Calculated properties

Within transition-state theory on r2SCAN+rVV10, the reaction O-AlEt2* + O3 → O-AlEt(OOOEt)* (oxidant's insertion; following O-H* + AlEt3 → O-AlEt2* + C2H6; the grafted Al is bonded to one O and one OH of the surface) on OH-terminated α-cristobalite SiO2(101), 4.9 single SiOH/nm² (lateral cell area of 1.63 nm²) (remark: not checked against measurements; a barrierless path may exist; a lower path may exist; a spin crossing wasn't calculated; an electron probably moves on adsorption; its electronic state is in doubt; one determinant describes ozone poorly; the surface has already gained unpaired spins) is found to have a log10[k(100 °C)/s⁻¹], starting from the adsorbed state of 9.2, a log10[k(200 °C)/s⁻¹], starting from the adsorbed state of 9.8, a log10[k(300 °C)/s⁻¹], starting from the adsorbed state of 10.2 and a log10[k(400 °C)/s⁻¹], starting from the adsorbed state of 10.5.

Within transition-state theory on rev-vdW-DF2//r2SCAN+rVV10, the etch step (*Si)SiBr3 + Br(g) → *Si• + SiBr4(g) (Br• breaking the last Si-Si back bond; once the site has reacted with 2 HBr) on Si(111) with one H bonded to every outermost Si atom (A = 1.15 nm² per surface cell) (remark: r2SCAN+rVV10 missed its lab check on barriers; semilocal DFT tends to lower or remove radicals' barriers; the path was followed in a higher electronic state) is found to have a log10 of the kinetic constant in s⁻¹ for the adsorbed molecule passing over the barrier at 25 °C of 4.7, a log10 of the kinetic constant in s⁻¹ for the adsorbed molecule passing over the barrier at 250 °C of 8.1 and a log10 of the kinetic constant in s⁻¹ for the adsorbed molecule passing over the barrier at 600 °C of 9.9.

Within transition-state theory on RPBE//r2SCAN+rVV10, the reaction GeH2* → Ge* + H2(g) (elimination from an adsorbed fragment; the group's H leaves with one of its own H atoms) bridging neighbouring atoms of two dimers in one row (Ge and Ge) on 2×1-reconstructed Ge(001), otherwise H-terminated (lateral cell area of 2.56 nm²) (remark: not checked against measurements) is found to have a log k (base 10, s⁻¹), 300 °C of 1.5, a log k (base 10, s⁻¹), 400 °C of 3.3 and a log k (base 10, s⁻¹), 500 °C of 4.7.